Compound  Functional  Remark  Share of O atoms with coordination number 2 [%]  Share of O atoms with coordination number 3 [%]  Share of O atoms with coordination number 4 [%]  Share of O atoms with coordination number 5 [%]
1:1:1 amorphous In-Al-Zn oxide (In:Al:Zn atomic ratio)  r2SCAN  a learned potential made the glass; not checked against measurements  1  57  42  1
4:2:3 amorphous In-Ga-Zn oxide (In:Ga:Zn atomic ratio)  r2SCAN  a learned potential made the glass  0  43  57  0